DFT results

At the vdW-DF-C09 level, Ba2IrInO6 in C2/m shows a magnetic moment of 0.20 μB per atom. At the DFT (PBEsol) level, MnCu3Fe6Al6 in C2 (+1% biaxial strain in the (010) plane) shows a magnetic moment of 0.20 μB per atom. At the r2SCAN meta-GGA level, Co6AlGa in P4/mmm (+1.5% biaxial strain in the (110) plane) shows a magnetic moment of 1.19 μB per atom. According to BEEF-vdW, FePd2Au in P4/mmm (spins parallel) has a magnetic moment of 0.90 μB per atom. According to r²SCAN-L, BaOsPtO6 in P-31c has a magnetic moment of 0.22 μB per atom. According to DFT-LDA, Pu2InGa in P4/mmm has a magnetic moment of 0.00 μB per atom. In experiments on unstrained Ni3Al (L12, Pm-3m), the saturation moment per atom is 0.0575 μB. According to vdW-DF2, γ′-Ni3Al in Pm-3m (-0.8% uniaxial strain along [111]) has a magnetic moment of 0.17 μB per atom. According to Hartree-Fock, RbKMnF6 in F-43m (spins parallel) has a magnetic moment of 0.33 μB per atom.